Simulation summary

crystal, space group, case, functional, result
monoclinic SiTe, C2, -, r2SCAN+rVV10, exfoliation energy (E_exf) 15.5 meV/Å²; E_exfoliation 68 meV per atom; monolayer IP 4.46 eV
(1 1 2) orthorhombic Ag2CdSnSe2S2 surface, Fmm2, "outermost layer Ag2CdSnSe2S2, subsurface Ag2CdSnSe2S2, from the bulk band edges", hybrid DFT (HSE06), CBM depth below vacuum 5.2 eV